Cu7HgW8O32 in C2 by r2SCAN+U => bulk modulus 140 GPa
Au₄Sn₄Th₃ in I4̄2m, No. 121 by r²SCAN => bulk modulus 73 GPa
F₁₀TlY₃ in Fm3̄m, No. 225 by r²SCAN => bulk modulus 97 GPa
Al₄Ge₂NiSc₂ in I4/mmm, No. 139 by r²SCAN => bulk modulus 105 GPa
BeCoCuSi in F4̄3m, No. 216 by r²SCAN => bulk modulus 190 GPa
ordered WTe₀.₅Se₁.₅ in R3m, No. 160 by r²SCAN => bulk modulus 32 GPa
Ga7RhTi8O28 in P1 by r²SCAN => bulk modulus 120 GPa
Al₁₂W in P3, No. 143 by r²SCAN => bulk modulus 111 GPa
BeIn₂S₄ in I4̄, No. 82 by r2SCAN+rVV10 => bulk modulus 48 GPa
ordered InTe₀.₂₅Se₀.₇₅ in R3̄m, No. 166 by r2SCAN+rVV10 => bulk modulus 26 GPa
CdCu₂S₄Si in Pnma, No. 62 by r2SCAN+rVV10 => bulk modulus 71 GPa
B20 AlPd by r²SCAN => bulk modulus 166 GPa
plumbic oxide in P2₁/c, No. 14 by r²SCAN => bulk modulus 125 GPa [measured: PbO2 (III): bulk modulus = 223 GPa]
Cu13O7 in C2/m by r2SCAN+U+rVV10 => bulk modulus 86 GPa
monoclinic cobalt monogermanide by r²SCAN => bulk modulus 169 GPa
Fe₁₆Ge₇Mn₆ in Fm3̄m, No. 225 by r²SCAN => bulk modulus 115 GPa